First-principles data

Crystal & Symmetry & Functional & Cell volume per atom [Å³ per atom] \\
\hline
Bi₅AsSe₃Te₃ & P3m1 & SevenNet-0+D3(BJ) (machine-learned potential) & 30 \\